DFT results

formula, case, functional, remark, result
monolayer PdS2 on RuO2(110), -, r²SCAN+rVV10 with HSE06 band edges, "this method failed a lab check: a barrier's change between two contacts, against spectra", Schottky barrier height for electrons 1.206 eV; Schottky barrier height for holes 1.031 eV
MnPt (110) [P4/mmm] covered by PtSi (101) [Pnma], -, r²SCAN+rVV10, -, interfacial work of separation 3.57 J/m²; shortest nearest-neighbour distance across the interface 2.39 Å; contact potential difference Φ(PtSi) − Φ(MnPt) 0.54 eV
O interstitial at the NiSi/Si interface with NiSi(100) ∥ Si(111), areal density 1.3 × 10¹⁴ cm⁻², HSE06 hybrid DFT, another sort of site lies lower; the contact is strongly strained; an idealized interface; the same calculation in r2SCAN failed its lab check, "interstitial site energy in the bulk-like region of Si, referenced to the main interfacial site 0.36 eV; energy at an interstitial site in the interface with respect to the main interfacial site 0.00 eV; interstitial site energy in the bulk-like region of NiSi, referenced to the main interfacial site 2.79 eV"
Pm-3m Cu3Au(110) on R-3m B6As(10-11), -, r²SCAN+rVV10, -, shortest nearest-neighbour distance across the interface 2.13 Å; interface dipole -0.94 eV
NbBO4 (110) [I4_1/amd] covered by InSb (111)A [F-43m], -, r²SCAN+rVV10, -, interfacial work of separation 0.40 J/m²; shortest nearest-neighbour distance across the interface 2.41 Å; interface dipole -0.93 eV
interface of CdS1−xTex (x = 0.3125) with Hg0.125Cd0.6875Mg0.1875Se on CdS0.125Se0.875(001), -, HSE06 with spin–orbit coupling, -, band offset CBM(Hg0.125Cd0.6875Mg0.1875Se) − CBM(CdS0.6875Te0.3125) -0.151 eV; band offset VBM(CdS0.6875Te0.3125) − VBM(Hg0.125Cd0.6875Mg0.1875Se) 0.322 eV; calculated band gap Eg of CdS0.6875Te0.3125 1.306 eV; calculated band gap Eg of Hg0.125Cd0.6875Mg0.1875Se 1.476 eV
Al2O3 (100) [C2/m] covered by InGaAs2 (001) [P-4m2] [zincblende (100)], -, r²SCAN+rVV10, -, interfacial work of separation 0.47 J/m²; shortest nearest-neighbour distance across the interface 2.16 Å; interface dipole 0.91 eV
Rh (111) on top of YPO4 (100) (zircon type), -, r²SCAN+rVV10, this method failed a lab check: a work of adhesion's change between two substrates, interfacial work of separation 0.96 J/m²; work of adhesion (capped at twice the metal surface energy) 0.96 J/m²; Young–Dupré contact angle 130 deg